Computed values

r2SCAN run on HoAsSe (Pnma) (remark: 4f levels left out) finished: computed band gap = 0.0 eV